Computed values

HSE06 run on CsICl6 (space group R-3m) finished: theoretical band-gap energy = 3.1 eV
HSE06 run on C54 TiGe2 finished: theoretical band-gap energy = 0.0 eV [experiment: band gap 0 eV (metallic, no gap)]
HSE06 run on GaB2N3 (space group Amm2) finished: theoretical band-gap energy = 4.5 eV
AM05 run on InAl4P5 (space group I-4), (100) surface, 17.5 Å film finished: theoretical band-gap energy = 0.8 eV